Crystal & Symmetry & Functional & Lowest optical-branch frequency at the BZ center (negative for an imaginary mode) [cm^-1] \\
\hline
NbSi₅C₆ & #156 & PBEsol & -43.21 \\